Simulation summary

1. hydroxylated ZrO₂ (monoclinic) (1̄11), 4.5 bridging OH/nm^2, reaction O-H* + SiH2Cl2 → O-SiH2Cl* + HCl (first ligand exchange), 1.33 nm² cell: r²SCAN+rVV10 length of the new Si-O bond in the product 1.63 Å
2. amorphous Si₃N₄ with NH₂ and NH surface densities of 4.3 and 4.3 nm⁻², etch step (*N)3Si(OH) + H2O(g) + H2O(g) → (*N)2Si(OH)2 + *NH + H2O(g) (H2O breaking the Si-N back bond, with a second H2O as the proton's relay), at the Si that starts bonded to O at 1.65, N at 1.74, N at 1.75 and N at 1.77 Å, whose 1.75 Å bond breaks, 1.16 nm² cell: r²SCAN+rVV10 (remark: its edge-sharing tetrahedra may be unusually reactive; one patch of a glass that a learned potential made; one site of one small amorphous model; the surface is metastable, as it has a lower form) length of the new Si-O bond in the product 1.64 Å, length of the new N-H bond in the product 1.02 Å
3. InGaZnO₄ (amorphous, OH coverage 6.9 nm⁻²), reaction O-H* + Si2H6 → O-SiH3* + SiH4 (first ligand exchange), 1.16 nm² cell: r²SCAN+rVV10 (remark: one patch of a glass that a learned potential made) length of the new Si-O bond in the product 1.62 Å